1. Cu2CrSbTe4 in R-3m, 1 + 1 superlattice: DFT (r2SCAN) (remark: doubtful: the gap is so narrow that the bands may be inverted) hole conductivity effective mass (directional harmonic mean) 0.525 m_e